crystal; case; theory; remark; NQCC C_Q for ¹⁷O [MHz]
amorphous InGaZnO4 with a low mass density of 4.75 g cm⁻³; "O atom (bonded to 2 Ga and 2 Zn; 2.83 Å from the defect) at an O vacancy holding two H (charge 0; as two H on metals; the missing O was bonded to 1 In, 1 Ga and 1 Zn; nearest metals Ga at 2.0 Å, Zn at 2.2 Å, In at 2.2 Å, Ga at 3.0 Å and Zn at 3.7 Å)"; LAK on r2SCAN geometries; "such values missed their lab check; a learned potential made the glass"; 2.69